{"formula": "clean Mo(110)", "case": "reaction [C5H7O2]* + MoO2Cl2 → Cl* + [C5H7O2]MoO2Cl* at a full inhibitor layer of acetylacetone (enol) (bound by Hacac → C5H7O2* + ½ H2; 3.3 per nm²), 1.54 nm² supercell", "xc": "r2SCAN+rVV10", "remark": "not checked against measurements; an unconfirmed saddle; the adsorbed precursor is ionized, so this holds only at about one per cell", "activation barrier relative to the adsorbed state [eV]": 1.44}
{"formula": "polar orthorhombic Hf₀.₅Zr₀.₅O₂ whose cation sites are 12.5% Gd and 6.25% Ge, with 3.12% of the O sites vacant to compensate", "case": "0 GPa, one Hf₁₃Zr₁₃Gd₄Ge₂O₆₂ quasirandom supercell, spatially uniform +P to −P switching, tetragonal pathway", "xc": "HSE06 on r2SCAN+rVV10 geometries", "remark": "not checked against measurements; the tetragonal structure is distorted; the reversed state isn't stable", "activation energy to reach the tetragonal phase [meV per formula unit]": 11.4}
{"formula": "gaseous CH3OCHC(CH3)2OH", "xc": "ωB97M-V//ωB97X-D3(BJ)", "remark": "not checked against measurements", "IP_ad [eV]": 6.26}
{"formula": "gas-phase dissociation Mo(C4H6)(CO)2⁺ → Mo(CO)2⁺ + 1,3-C4H6", "case": "ligand: butadiene", "xc": "ωB97M-V//ωB97X-D3(BJ)", "remark": "not checked against measurements; far from the other functionals; a ground state's spin is unsure", "ΔE of dissociation at 0 K [eV]": 2.67}
{"formula": "clean W(110)", "case": "reaction [C5H4N]* + Hf(MeCp)2Me(OMe) → Me* + [C5H4N]Hf(MeCp)2(OMe)* (Hf(MeCp)2Me(OMe) = methoxo(methyl)bis(methylcyclopentadienyl)hafnium) at a full inhibitor layer of pyridine (bound by pyridine → C5H4N* + ½ H2; 4.7 per nm²), less one molecule per cell,, surface cell area 1.48 nm², p = 10 Pa", "xc": "transition-state theory on r2SCAN+rVV10", "remark": "not checked against measurements; from a constrained structure, not a true saddle; the product can fall back, so it assumes a further step that takes 1 s; the top may be a constrained point on the way into the layer; with estimated vibrations", "log10 of net reaction events per site per second at 150 °C, disregarding competing reactions": -8.3, "log10 of net reaction events per site per second at 250 °C, disregarding competing reactions": -10.1, "log10 of net reaction events per site per second at 350 °C, disregarding competing reactions": -11.2}
{"formula": "V_O+2H complex in a-InGaZnO (In:Ga:Zn = 2:3:1)", "xc": "HSE06 (relaxed in HSE06)", "remark": "a learned potential made the glass; not checked against measurements; the RPA puts such levels lower in energy", "σ[ε(+2/0)], site-to-site [eV]": 0.16, "standard deviation of the (+2/0) charge transition level over sites, after any downhill hop in each charge state [eV]": 0.20}
{"formula": "amorphous In₂O₃ (a-In₂O₃)", "case": "In atom (with a share of the trapped electrons; neighbours O at 2.18, 2.20, 2.25 and 2.29 Å; nearest metal In at 2.93 Å; 4.2 Å from the defect) at interstitial H (charge -1; as a hydroxyl; nearest metals In at 2.6 Å, In at 2.7 Å, In at 3.0 Å, In at 3.2 Å and In at 3.2 Å)", "xc": "HSE06 on r2SCAN geometries", "remark": "such values missed their lab check, which had only other elements; a learned potential made the glass; it may ionize in a larger cell; metals trap two of the electrons, and in HSE06 such forms are almost never as stable as charge +1; includes a lasting rearrangement of the glass; the sign means little, as η is near 1", "¹¹⁵In NMR quadrupolar coupling parameter C_Q [MHz]": -153, "η (EFG)": 0.98}
{"formula": "amorphous InGaZnO_x (In/Ga/Zn molar ratio 4/2/3)", "case": "In atom (bonded to 4 O; to 5 O without the defect; 2.57 Å from the defect) at an O vacancy (charge +2; the missing O was bonded to 4 In; nearest metals In at 2.3 Å, In at 2.3 Å, In at 2.6 Å, In at 2.6 Å and In at 3.3 Å)", "xc": "LAK on r2SCAN geometries", "remark": "such values missed their lab check, which had only other elements; a learned potential made the glass; the sign means little, as η is near 1", "¹¹⁵In NMR quadrupolar coupling parameter C_Q [MHz]": 184}
{"formula": "bare Cu(111)", "case": "reaction MoCl3* → MoCl2* + Cl* (further dissociation; following MoCl5 → MoCl4* + Cl* and then MoCl4* → MoCl3* + Cl*; the grafted Mo is bonded to four Cu of the surface), 0.88 nm² cell", "xc": "transition-state theory on r2SCAN+rVV10", "remark": "not checked against measurements", "log10 of k in 1/s for the activated step at a temperature of 100 °C": 10.1, "log10 of k in 1/s for the activated step at a temperature of 200 °C": 10.5, "log10 of k in 1/s for the activated step at a temperature of 300 °C": 10.7, "log10 of k in 1/s for the activated step at a temperature of 400 °C": 10.9}
{"formula": "N(CH₃)₂ adlayer on the Al-terminated Al₃Ti(110) surface", "case": "surface cell area 1.4 nm²", "xc": "rev-vdW-DF2", "φ (coverage 2.9 nm⁻²) [eV]": 3.23, "average net Bader charge on each adsorbate at 2.9 nm^-2 [e]": -0.96, "φ (coverage 3.6 nm⁻²) [eV]": 3.06, "average net Bader charge on each adsorbate at 3.6 nm^-2 [e]": -0.95, "φ (coverage 4.3 nm⁻²) [eV]": 2.92, "average net Bader charge on each adsorbate at 4.3 nm^-2 [e]": -0.95}
{"formula": "aluminum nitride", "case": "interstitial B, N_defect = 1e20 cm^-3, charge state +3, free-carrier scattering omitted", "xc": "r2SCAN + T-matrix and Boltzmann transport", "remark": "this method missed its lab check on dopants that give free carriers; the defect's scattering is probably a little low", "lattice thermal conductivity perpendicular to the c axis at room temperature [W m⁻¹ K⁻¹]": 136, "κph(300 K) along c [W m⁻¹ K⁻¹]": 134}
{"formula": "monolayer MoS2 on a polar monolayer of CuBiP2S6", "case": "2×2 on 1×1 cells, the polar layer strained to fit, the polar layer's dipole away from MoS2, which lies on its side without the Cu", "xc": "rev-vdW-DF2", "remark": "not checked against measurements", "interlayer E_bind [meV/Å²]": 16.94, "vdW gap d_vdW (atomic plane to atomic plane) [Å]": 3.230, "vacuum-to-vacuum electrostatic potential step (top minus bottom) [V]": -0.350}
{"formula": "hydroxylated (1̄11) surface of monoclinic HfO₂ with 2.3 terminal and 2.3 bridging OH groups per nm²", "case": "C atom (bonded to 2 H, C and Ru) of intact adsorbed (2,4-dimethylpentadienyl)(ethylcyclopentadienyl)ruthenium, adsorbed at a surface density of 0.76 × 10¹⁴ per cm²", "xc": "r2SCAN ΔSCF on r2SCAN+rVV10 geometries", "remark": "its lab check passed, but had no case like this", "carbon 1s ionisation energy referred to the adsorbate-free surface's vacuum level after calibration against a single measured line [eV]": 288.90}
{"formula": "Ru_6/1T-SnS₂ (monolayer)", "case": "most favorable adsorption geometry found, cluster unreacted with the surface", "xc": "r2SCAN+rVV10", "remark": "this method missed its lab check; a larger cell may hold a lower, longer shape; rests on an intact structure that is metastable against reacting with the surface", "energy gain per atom on clustering of isolated adatoms (positive if clustering is favorable) [eV]": -0.08, "energy required to detach a single atom from the cluster onto the bare surface as an isolated adatom [eV]": 0.16, "formation energy per atom with respect to bulk metal [eV]": 1.95, "energy released per atom on forming the adsorbed cluster from free gas-phase atoms (positive if exothermic) [eV]": 4.72}
{"formula": "Tl_i in a-SiCN:H ([H] = 39 at.%)", "case": "total cell charge 0, mean over cells of the lowest-energy site", "xc": "r²SCAN", "remark": "the glass is a bond-switching model", "net atomic charge of Tl from Bader analysis [e]": 0.22, "total spin magnetic moment [μB]": 1}
{"formula": "an adatom of Bi on free-standing monolayer InSe", "xc": "HSE", "remark": "the defect holds the carrier little better than the perfect sheet does; such values missed their lab check", "double donor level (2+/+) above Ev [eV]": -0.20, "double donor level (2+/+) below Ec [eV]": 2.46, "ε(+2/+1) vs. vacuum [eV]": -6.63}
{"formula": "substitutional Ru on one Si site 1.9 Å below the Si-terminated PtSi(011) surface", "case": "lattice parameters b < a < c, Ru moves off the lattice site on relaxation", "xc": "RPBE on rescaled rev-vdW-DF2 geometries", "remark": "the same calculation in rev-vdW-DF2 missed its lab check on pure metals; a whole plane shifted sideways, so it may depend on the slab's size; metastable, as a structure with a displaced host atom lies lower", "substitution energy of Ru for Si relative to bulk Ru and bulk Si [eV]": 1.97, "E_segr from a like site at 5.1 Å depth to this site (negative if exothermic) [eV]": -0.36}
{"formula": "amorphous silicon oxycarbide with 9% C and no H (modelled as Si42C10O64)", "case": "one H2 molecule, at one cell's bottleneck, in a ring of 6 Si, 1 C and 5 O atoms, centred 1.72 Å from the nearest atom of the undisturbed glass, closest contact H to O 2.18 Å", "xc": "PBE0-D3(BJ) on r2SCAN+rVV10 geometries", "remark": "not checked against measurements; the glass is a bond-switching model", "Ea for permeation (highest transition state on the easiest route through the glass vs. the free gas) [eV]": 0.93, "migration energy Em (deepest site to the peak of the lowest-barrier path across the glass) [eV]": 1.08}
{"formula": "Sc(CH3C(CH2)CH3)Br2 adsorbed on Al/Sc-terminated Al3Sc(111)", "xc": "rev-vdW-DF2", "shortest adsorbate-to-substrate Sc–Al bond distance [Å]": 2.77, "shortest adsorbate-to-substrate Br–Sc bond distance [Å]": 2.80, "maximum Sc–Br bond distance in the adsorbate [Å]": 2.62, "adsorbate Sc–C bond length [Å]": 2.46, "r_max(C–C), adsorbate-internal bonds [Å]": 1.50}
{"formula": "transition state of the gas-phase ligand exchange MoO2Cl2 + Al(N(CH3)2)3 → MoO2(N(CH3)2)Cl + Al(N(CH3)2)2Cl", "case": "step 1 of 2 along the singlet reaction coordinate", "xc": "ωB97X-D3(BJ)", "Mo-Cl bond length (bond that breaks during the reaction) [Å]": 2.33, "Mayer bond index of the Mo-Cl bond that the reaction cleaves": 0.93, "Al-N bond length (bond that breaks during the reaction) [Å]": 1.89, "Mayer bond index of the Al-N bond that the reaction cleaves": 0.72, "Mo–N separation for the bond created by the reaction [Å]": 2.27, "Mayer bond order of the new Mo–N bond made by the reaction": 0.50}
{"formula": "the reaction CH2ICHO* → CH2ICH* + O* on Ru(0001)", "xc": "harmonic transition-state theory on optB88-vdW//rev-vdW-DF2", "remark": "the same calculation in rev-vdW-DF2 missed its lab check on barriers; further bonds break past the saddle", "log₁₀ of the forward rate constant kf (s⁻¹) at 200 °C": -1.4, "log₁₀ of the forward rate constant kf (s⁻¹) at 300 °C": 1.2, "log₁₀ of the forward rate constant kf (s⁻¹) at 400 °C": 3.0, "log10(k_rev/s⁻¹) at 300 °C, per site at unit coverages": -7.6, "log10 of the reaction probability per gas-surface collision at 300 °C": -0.1}
{"formula": "the gas-phase reaction SbMe2Et → SbMe2 + Et", "xc": "ωB97M(2)//PBE0-D3(BJ)", "bond strength as the dissociation enthalpy at T = 298 K [kJ mol⁻¹]": 241.2}
{"formula": "molybdenum disilicide", "case": "ledge along [33̄1] on the (110)-oriented surface, C11b structure, unreconstructed, one layer high, from the vicinal (4 3 -3) surface with terraces 7.9 Å wide, mean over the Mo atoms with 8 neighbours within 3.13 Å", "xc": "GGA-PBEsol", "displacement u⊥ from the bulk lattice site (normal to the vicinal plane, positive outwards) [Å]": -0.10, "average relative bond-length change Δd/d_bulk [%]": -1.3, "centroid of the occupied d-projected DOS with respect to EF [eV]": -2.42}
{"formula": "4H-silicon carbide", "case": "Cd substituting for C, Wyckoff position 2b, coordinated by 4 Si at an average distance of 1.88 Å, chemical potentials referenced to the elemental phases (Δμi = 0)", "xc": "HSE", "remark": "not checked against measurements", "formation energy in the 0 charge state with the Fermi level at the valence band maximum [eV]": 10.13, "formation energy in the -1 charge state with the Fermi level at the valence band maximum [eV]": 12.73, "formation energy in the -2 charge state with the Fermi level at the valence band maximum [eV]": 15.74}
{"formula": "Zn_Al substitutional defect at the (101) symmetric [010]-tilt grain boundary in θ-CuAl₂", "case": "solute coverage of one atom per 0.92 nm²", "xc": "RPBE", "remark": "not checked against measurements; a lower structure of the clean boundary exists", "E_seg at the most stable segregation site, relative to a substitutional site in bulk CuAl₂ (negative if bound) [eV]": -0.18}
{"formula": "single Au adatom on suspended graphene with a tetravacancy made by removing one C atom and its three neighbours, each of its 6 edge atoms terminated by one H", "xc": "RPBE on r2SCAN+rVV10 geometries", "remark": "the same calculation in r2SCAN+rVV10 missed its lab check", "binding energy at the most stable site, relative to the free atom (positive = bound) [eV]": 0.81, "energy relative to an adatom on the pristine sheet at its deepest site [eV]": -1.02}
{"formula": "amorphous InGaZnO_x (In/Ga/Zn molar ratio 1/3/2)", "case": "O atom (bonded to 3 In and 1 Ga at 1.86 to 2.26 Å), non-defective cell, melt-quench realization 1", "xc": "HSE06 on r2SCAN geometries", "remark": "such values missed their lab check; a learned potential made the glass", "¹⁷O quadrupole coupling C_Q (eQV_zz/h) [MHz]": -2.96}
{"formula": "a shorted capacitor of wurtzite AlN (0001) between N-ended WN(0001) electrodes", "case": "8 cation planes thick, NiAs-type WN strained to fit the film, abrupt single-domain model", "xc": "LDA on r2SCAN+rVV10 geometries", "remark": "not checked against measurements; an electrode reconstructed; sensitive to spin", "Ez in the film (+z along the out-of-plane polarization) [MV/cm]": 0.4}
{"formula": "amorphous InGaZnO_x (In/Ga/Zn molar ratio 2/2/1)", "case": "14 Zn atoms, non-defective cell, melt-quench realization 5", "xc": "HSE06 on r2SCAN geometries", "remark": "such values missed their lab check; a learned potential made the glass", "average magnitude of the ⁶⁷Zn quadrupole coupling constant C_Q over all Zn atoms [MHz]": 17.6, "mean absolute ⁶⁷Zn C_Q of the 12 ZnO4 sites [MHz]": 18.5}
{"formula": "free pair of neutral beryllium and tin atoms", "case": "lowest state found, φ defined by V(r) = (Z_1Z_2e²/4πε_0r)φ(r)", "xc": "scalar-relativistic r2SCAN", "remark": "not checked against measurements", "ratio of the interatomic potential to the unscreened nuclear Coulomb repulsion at 0.125 Å": 0.397, "ratio of the interatomic potential to the unscreened nuclear Coulomb repulsion at 0.15 Å": 0.347, "ratio of the interatomic potential to the unscreened nuclear Coulomb repulsion at 0.2 Å": 0.275, "ratio of the interatomic potential to the unscreened nuclear Coulomb repulsion at 0.25 Å": 0.218, "ratio of the interatomic potential to the unscreened nuclear Coulomb repulsion at 0.3 Å": 0.173, "ratio of the interatomic potential to the unscreened nuclear Coulomb repulsion at 0.35 Å": 0.138}
{"formula": "β-Ga2O3", "sg": "C2/m", "case": "vacancy of O, on the O site with 4 Ga neighbours at a mean 2.01 Å, net spin 0 μB at charge +2 and 1 μB at charge +1, in a metastable form at charge +1", "xc": "r2SCAN + one-dimensional multiphonon theory with HSE06 coupling", "remark": "one charge is never the lowest (negative U); from an extrapolated curve; near or past the s-wave limit, so it only shows fast capture; such values missed their lab check badly, and real capture can be far faster", "electron trapping cross-section at room temperature, direct multiphonon mechanism, trap charge +2 before capture [cm²]": 9.3e-14}
{"formula": "gas-phase reaction Mo(PF3)3 → Mo(PF3)2 + PF3", "xc": "r2SCAN-D4//PBE0-D3(BJ)", "remark": "this method missed its lab check; a ground state's spin is unsure", "bond strength as the dissociation enthalpy at T = 298 K [kJ mol⁻¹]": 268.1}